Calculated properties

orthorhombic Pd6Pt5Sn (Cmmm, no. 65) by DFT (r2SCAN) -> absorptive part ε2 of the interband dielectric function averaged from 800 to 2500 nm 58
trigonal CeTh2O6 (P-3m1, no. 164) by DFT (r2SCAN) -> me* (DOS) 22 m_e, effective density of states at the conduction band edge at room temperature 2.6e+21 cm⁻³, energy separation to the next conduction band 0.00 eV, hole mass 1.5 m_e, density-of-states mass md* for holes 7.2 m_e, 300 K effective density of valence-band states NV 4.8e+20 cm⁻³
Sr2ScOsO6 (P21/c) by r2SCAN shifted to the HSE06 gap -> n∞ 2.25, ion-clamped dielectric constant 5.05, refractive index at 589 nm 2.44, Δn (long-wavelength limit) 0.071, birefringence at a wavelength of 589 nm 0.136, photon energy hν at the 1 per micron onset of direct absorption 2.76 eV
cubic LiMgPdSb (F-43m, no. 216) by DFT (r2SCAN) -> L* value 74, a* (CIELAB colour) 0.00, yellowness (b*) -5, CIELAB chroma C* 5